DFT results

Calculations on a free-standing (111) film of 8 cation layers cut from polar orthorhombic (Pca21) Hf0.5Zr0.5O2 (polar axis c, Hf and Zr in alternate planes, with 4 × (O replaced by 2 F) on each face per 45 Å² cell) with r²SCAN+rVV10 (remark: not checked against measurements) yield a mean cation Bader charge in cation layer 1 (counted from the polarization's positive face) of 2.74 e, a mean cation Bader charge in cation layer 2 (counted from the polarization's positive face) of 2.68 e, a mean cation Bader charge in cation layer 3 (counted from the polarization's positive face) of 2.67 e, a mean cation Bader charge in cation layer 4 (counted from the polarization's positive face) of 2.67 e, a mean cation Bader charge in cation layer 5 (counted from the polarization's positive face) of 2.67 e and a mean cation Bader charge in cation layer 6 (counted from the polarization's positive face) of 2.68 e.